Computed values

[HSE06 hybrid DFT] Zr3Fe2Rh, (110)-oriented slab, slab thickness ca. 9 Å, Miller indices {110} in the underlying cubic lattice, Co substitution at the outermost Fe positions: net magnetization = 0.2 μB/atom